Simulation summary

1. Ta5MoSi2 (P-4m2): r²SCAN (remark: doubtful: it includes the strain energy of another functional's geometry) energy of formation -0.33 eV/atom
2. Na4K2I5Cl (C2/m, monoclinic), +3.6% shear strain between [010] and [001]: WC hole mass (harmonic mean over directions) 0.974 m_e
3. Mn2S3 (R-3c, rhombohedral), at 4.5 GPa: HSE06 net moment 0.00 μB/atom
4. AlVO3 (C2/m, monoclinic), spins up-up-down: r²SCAN net moment 0.13 μB/atom